Within HSE06, Al2CuLiSe4 [I-4] is found to have a formation energy of -1.03 eV/atom.